Within r²SCAN, amorphous InGaZnO4 (quenching rate = 3 K/ps) with one O atom replaced by F (O site, original bond lengths Ga–O 1.85 Å, Zn–O 1.97 and 2.14 Å, In–O 2.21 Å) (remark: a learned potential made the glass; not checked against measurements; one site in one model) is found to have a reaction energy ΔE for V_O (charge 0) + ½F2 → filled site (charge +1) with EF at the conduction band minimum (negative if favourable) of -4.71 eV and a reaction energy ΔE for V_O (charge +2) + ½F2 → filled site (charge +1) with EF at the conduction band minimum (negative if favourable) of -4.64 eV.

Within r2SCAN+rVV10, the (0001) face of α-quartz SiO2 with 9.7 geminal silanols per nm², after 0.7 OH per nm² were substituted by Cl (1.44 nm² surface cell) (remark: from a provisional projection) is found to have a bond-averaged Cl-Si ICOHP for added Cl atoms with Si coordination number 1 of -7.76 eV and an average Cl–Si ICOBI of added Cl atoms coordinated to 1 Si of 0.85.

a free-standing (-111) film of 5 cation layers cut from monoclinic (P21/c) HfO2 (with 5 H2O taken up on each face per 44 Å² cell) was studied in r2SCAN on r2SCAN+rVV10 geometries (remark: not checked against measurements), where its relative energy ΔE taking the bulk m-phase (P21/c) and isolated H2O at 0 K as zero equals -187.2 meV per cation.

Within HISS, the point defect Mo_i in alpha-GaN (M_tot = 2 μ_B at q = +4, M_tot = 3 μ_B at q = +3, metastable state at q = +4) (remark: an unsure charge correction; the carrier changes its orbital on the way; such barriers missed their lab check, and real ones can be far lower) is found to have a classical electron trapping barrier from configuration-coordinate potential energy curves, defect charge +4 before capture of 1.72 eV, an Eb (Marcus), electron capture, q = +4 of 1.91 eV and a Marcus activation energy for hole capture by the defect in charge state +3 of 0.04 eV.

Within r2SCAN+rVV10, EtOH adsorbed on bare AlN(10-10) (coverage 1.08 per nm², reacted: split into C2H5O (on Al) and H (on N), 1 O-H bond opened) (remark: not checked against measurements; other products may be lower) is found to have a reactive adsorption energy from the gas (negative if exothermic) of -3.30 eV.

the gas-phase ion-pair formation e⁻ + SiH2(PMe3) → SiH(PMe3)⁺ + H⁻ + e⁻ was studied in CCSD(T)//ωB97X-D3(BJ) (remark: not checked against measurements), where its thermochemical reaction threshold ΔE(0 K) equals 8.74 eV.

the gas-phase dissociation SnH3(OSiMe3) → SnH2(OSiMe3) + H was studied in B2GP-PLYP-D3(BJ)//ωB97X-D3(BJ) (remark: not checked against measurements), where its bond dissociation energy (BDE) at 0 K equals 3.07 eV.

The point defect Al_i in ZrO2 in Pca2_1 was studied in HSE06 (remark: a lower state may be missing; a charge may not be stable; the host's gap may be too narrow; this method missed its lab check), where its (0/+) CTL above the VBM equals 4.72 eV, its (0/+) CTL below the CBM equals 0.81 eV, its (-/0) CTL above the VBM equals 4.78 eV and its (-/0) CTL below the CBM equals 0.75 eV.

the reaction CHCNH2* → CCNH2* + H* on Ni/Si-terminated NiSi(111) was studied in rev-vdW-DF2 (remark: this method missed its lab check), where its forward activation barrier from the adsorbed reactant equals 1.80 eV and its transition-state energy relative to the gas-phase reactant equals -1.41 eV.

The etch step (*Si)3SiF + HCl(g) → (*Si)2SiClF + *SiH (HCl breaking the Si-Si back bond) on Si(111) surface with each topmost Si atom bonded to one F atom (1.15 nm² surface cell) was studied in r2SCAN+rVV10 (remark: not checked against measurements), where its E_ads of the reactant (negative if bound) equals -0.11 eV and its relative energy of the product (separated reactants = 0) equals -0.18 eV.

Within LAK with a full core hole on r2SCAN geometries, an O atom (of a hydroxyl; neighbours In at 2.10 Å (which has 4 O), In at 2.26 Å (6 O); H at 0.979 Å; 0.98 Å from the defect) at interstitial H (charge +1; as a hydroxyl; nearest metals Zn at 2.5 Å, Zn at 2.6 Å, In at 2.6 Å, In at 2.6 Å and In at 2.8 Å) in amorphous In-Ga-Zn oxide (In:Ga:Zn = 5:1:6) (remark: such values missed their lab check; a learned potential made the glass) is found to have an O K-edge XANES onset shift (same atom, with defect minus without) of 1.99 eV and a centre-of-gravity shift of the O K-edge absorption spectrum with respect to the same atom in the defect-free cell of 0.76 eV.

aluminum–gadolinium co-doped tetragonal HfO2 (P42/nmc), on 3.12% and 3.12% of cation sites respectively, with 1.56% of O sites vacant as compensation (relaxed lattice parameters and positions (zero stress), one Hf30AlGdO63 SQS, no configurational averaging) was studied in r2SCAN+rVV10 (remark: not checked against measurements; the tetragonal cell is distorted, and is tetragonal only on average), where its direction-averaged optical permittivity equals 4.65.

Within transition-state theory on r2SCAN+rVV10, the reaction HfCp2Me2 → C12H15Hf* + H* (by C-H scission; HfCp2Me2 = bis(cyclopentadienyl)dimethylhafnium) at a full inhibitor layer of pyridine (bound by pyridine → pyridine*; 2.5 per nm²) on bare Ru(0001) (1.57 nm² cell, gas at 10 Pa) (remark: not checked against measurements; the inhibitors move aside, over an unknown barrier; with estimated vibrations) is found to have an Arrhenius parameter Ea for the rate constant from the adsorbed state at 250 °C of 1.39 eV, a log₁₀ of the Arrhenius prefactor for the surface reaction starting from the adsorbed state, in s⁻¹, at 250 °C of 10.6, a log10 of the forward rate constant from the adsorbed state (s⁻¹) at 250 °C of -2.9, a log10 of the reverse rate constant in s⁻¹ at 250 °C of -0.8 and a log10 γ (γ = reaction probability per collision) at 250 °C of -13.9.

Within ωB97M-V//ωB97X-D3(BJ), the gas-phase dissociative ionization e⁻ + WO(OMe)2 → WO(OMe) + OCH3⁺ (rearranged) + 2 e⁻ (remark: not checked against measurements) is found to have a thermochemical reaction threshold ΔE(0 K) of 12.09 eV.

The reaction Ru(EtCp)2 → Ru(EtCp)* + EtCp* (Ru(EtCp)2 = bis(ethylcyclopentadienyl)ruthenium) at a full inhibitor layer of 3-hexyne (bound by hexyne → C6H9* + ½ H2; 3.4 per nm²) on clean W(110) (1.48 nm² supercell) was studied in r2SCAN+rVV10 (remark: not checked against measurements; from a constrained structure, not a true saddle; its electronic state is in doubt), where its saddle-point energy relative to the isolated reactants equals 8.43 eV, its energy barrier with respect to the adsorbed state equals 9.19 eV and its change in transition-state energy on inhibition, inhibited minus uninhibited, most favourable site on each surface equals 11.85 eV.

SF4 adsorbed on the bare (111) facet of Ir (molecular adsorbate, areal density 0.98 nm⁻²) was studied in vdW-DF2 (remark: the same calculation in r2SCAN+rVV10 missed its lab check; at best metastable, as a reacted form is lower in r2SCAN+rVV10), where its E_slab+ads − E_slab − E_ads,free equals -0.14 eV.

Within r2SCAN+rVV10, acetic acid adsorbed on amorphous Al2O3 with 7.2 F per nm² (molecular adsorbate, areal density 0.90 nm⁻²) (remark: one small patch, and a learned potential made the glass; the surface is metastable, as it has a lower form) is found to have an adsorbate net charge from Bader analysis of 0.02 e and a vacuum level shift ΔE_vac due to adsorption of -1.33 eV.

GaN:Be (P63mc, [Be] = 2.7×10²¹ cm⁻³, 6.25% of Ga sites) (without spin-orbit coupling, periodic arrangement of neutral dopant atoms, undoped bulk r2SCAN cell dimensions) was studied in r²SCAN (remark: the same calculation in HSE06 missed its lab check), where its optical m* for p-type carriers equals 1.51 m0 and its bare plasma energy equals 1.58 eV.

TiO2:Ga,Ta (α-PbO2 type, 1 Ga_Ti + 1 Ta_Ti per 8 f.u.) (lowest-energy configuration found, zero stress, space group P1) was studied in r2SCAN+rVV10 (remark: not checked against measurements; the α-PbO2-type cell's phonons weren't tested), where its shortest unit-cell edge equals 4.555 Å, its middle lattice parameter equals 4.907 Å, its lattice constant along the longest crystallographic axis equals 5.517 Å, its volume per formula unit equals 30.83 Å3 and its maximum displacement from an ideal lattice site equals 0.10 Å.

Al substituting for Ru at the metastable form of the coincidence interface of RuAl(110) with O-terminated α-quartz SiO2(0001) (substituting for Ru 0.5 Å from the interface plane, one antisite atom per 1.26 nm², matched at 10:6 surface cells, rotated by 0°, SiO2 strained by 1.1% and -1%) was studied in r²SCAN (remark: not checked against measurements; an idealized interface, with no sites tried inside the SiO2; the partner has distorted; the clean interface may be only metastable; may not be fully relaxed; the host has moments that may be an artifact; the interface was relaxed in a higher electronic state), where its ΔE_seg from a substitutional site in bulk RuAl (negative = attractive) equals -3.08 eV.

one Li atom on suspended single-layer 1H-WS2 with a pair of neighbouring V_S in the upper face was studied in r2SCAN+rVV10 (remark: not checked against measurements), where its penetration barrier from above, relative to the landing site equals 5.33 eV and its activation energy for passing through the sheet from below, starting from the landing site equals 5.23 eV.

Within r2SCAN+rVV10, tetragonal (P42/nmc) HfO2 with Zr on 75% of the cation sites, with the dopants filling adjacent cation planes in turn, normal to the polar phase's b axis (stress-free, Zr24Hf8O64 cell) is found to have a mass density of 7.206 g/cm³ and an ω_eff of the polar phonons of 193 1/cm.

An O atom (bonded to 2 In and 2 Ga; to 2 In and 1 Ga without the defect; 3.70 Å from the defect) at an O vacancy (charge +2; the missing O was bonded to 1 In, 1 Ga and 1 Zn; nearest metals Zn at 2.0 Å, Ga at 2.5 Å, In at 2.5 Å, Zn at 3.2 Å and Ga at 3.6 Å) in amorphous In-Ga-Zn-O (In:Ga:Zn = 4:2:3) was studied in r²SCAN (remark: not checked against measurements; a learned potential made the glass; without the cell's charged background, about 0.2 eV higher per unit of positive charge; with the core hole its sign may differ), where its initial-state chemical shift of the O 1s binding energy from its mean in the defect-free film equals 0.37 eV and its initial-state contribution to the O 1s binding energy shift, referenced to the same atom with no defect present equals 0.07 eV.

A surface Mo atom (bonded to H and 10 Mo, and to 2 C of the adsorbate; 0.1 Å above the adsorbate-free surface's top heavy atom; one of 2 alike) beside the adsorbed product of the step ZnEt* → Zn* + Et* (earlier: ZnEt2 dissociates at its bond to Et) on clean Mo(110) (at a coverage of 0.89/nm²) was studied in r2SCAN ΔSCF on r2SCAN+rVV10 geometries (remark: its lab check passed, but had no case like this; the product may have lower forms), where its Mo 3d5/2 core-level binding energy (CLBE, Fermi-level reference, aligned to one measured peak) equals 227.87 eV, its Mo 3d5/2 BE shift from the substrate signal equals -0.03 eV, its initial-state part of BE(Mo 3d5/2) − BE(substrate Mo 3d5/2) equals 0.04 eV and its final-state relaxation term in BE(Mo 3d5/2) − BE(substrate Mo 3d5/2) equals -0.07 eV.

Within r2SCAN ΔSCF on r2SCAN+rVV10 geometries, an O atom (bonded to H and C, and to Cu of the surface) of intact adsorbed EtOH on clean Cu(100) (at a coverage of 0.99/nm²) (remark: not checked against measurements) is found to have a core-level O 1s binding-energy shift (relative to O bonded to H and C in gaseous EtOH, after adding the adsorbate-free surface's work function) of -1.17 eV, an initial-state part of the O 1s shift (relative to O bonded to H and C in gaseous EtOH, after adding the adsorbate-free surface's work function) of 1.95 eV and a final-state (screening) part of the O 1s shift (relative to O bonded to H and C in gaseous EtOH, after adding the adsorbate-free surface's work function) of -3.12 eV.

Within r2SCAN+rVV10//rev-vdW-DF2, the reaction SiCl2F* → SiCl2* + F* on Si-terminated NbSi2(10-12) (remark: the same calculation in rev-vdW-DF2 missed its lab check; the saddle has no imaginary mode on a rigid slab) is found to have a forward activation barrier from the adsorbed reactant of 0.24 eV.

Within ωB97X-D3(BJ), the transition state of the gas-phase reaction Hf(CH3O)3Cp + SiF(OH)(OSiH3)2 → Hf(OSiF(OSiH3)2)(CH3O)3 + CpH (singlet path; second reactant: a molecular model of a silanol beside a fluoride; surface modeled: silica) is found to have a length of the forming H–C bond of 1.40 Å and a Mayer's bond order for the nascent hydrogen-carbon bond of 0.48.

Within HSE06, a V_O centre in the near-interface region of Al2O3 on cation-terminated In0.5Ga0.5As(001) (0.8 Å into the amorphous Al2O3 from interface 2, the lower cation-terminated (001) face of In0.5Ga0.5As against Al2O3, at a site bonded to 1 Al + 1 Ga + 1 In) (remark: one site in one model; includes a wider rearrangement of the stack; a lower structure may be missing; this method missed its lab check) is found to have a thermodynamic charge transition level ε(+2/0) referenced to the In0.5Ga0.5As valence band maximum of 0.05 eV, an energy from the +2/0 defect transition level up to the In0.5Ga0.5As CBM of 0.47 eV, a thermodynamic transition level ε(+2/0) relative to the valence band maximum of amorphous Al2O3 of 2.02 eV and an energy from the +2/0 transition level up to the amorphous Al2O3 CBM of 3.42 eV.

a free-standing Hf0.5Zr0.5O2 slab (parent phase: polar orthorhombic Pca21, orientation: (110), cation layers: 10) (polar axis: c, ordering: alternate Hf and Zr planes, adsorbates: none) was studied in r2SCAN+rVV10 (remark: not checked against measurements; the k-mesh can miss a band edge), where its electron affinity from the bulk CBM, averaged over both surfaces equals 1.58 eV.

polar o-HfO2 with 3.12% of the cations replaced by Ca and 1.56% of the O sites left vacant as compensation (Hf31CaO63 SQS (one configuration), (111) film, in-plane strain +1% biaxial, single domain, long axis labelled 1, polarization axis labelled 3 with its sense taken from the fluorite parent) was studied in LDA (remark: not checked against measurements), where its elastic constant C11 equals 384 GPa, its elastic constant C22 equals 395 GPa, its elastic constant C33 equals 392 GPa, its elastic constant C23 equals 132 GPa, its elastic constant C13 equals 123 GPa and its elastic constant C12 equals 152 GPa.

fluorite-type LuH2 in Fm-3m (r2SCAN structure) was studied in r2SCAN + Boltzmann transport with a constant mean free path (remark: not checked against measurements), where its orbital contribution to the transverse MR ratio (3-axis avg., B·λ = 100 T·nm) equals 0.055 %, its orbital contribution to the transverse MR ratio (3-axis avg., B·λ = 1000 T·nm) equals 4.8 %, its longitudinal orbital MR (three-axis average, field × mean free path = 100 T nm) equals 0.057 % and its longitudinal orbital MR (three-axis average, field × mean free path = 1000 T nm) equals 4.7 %.

N on O's site in Dy2O3 in Ia-3 was studied in HSE06 (remark: not checked against measurements), where its ZPL of the conduction-band-to-defect transition (initial charge state 0) equals 3.10 eV, its reorganisation energy λ for electron capture by a centre of charge 0 equals 1.10 eV, its mean phonon energy ħω for electron capture at q = 0 equals 48 meV, its S (Huang–Rhys, lower bound) for e⁻ capture at q = 0 equals 22.9, its classical energy barrier to non-radiative electron capture by the defect in charge state 0 equals 0.91 eV and its PL peak position for radiative electron capture by the 0 charge state equals 2.00 eV.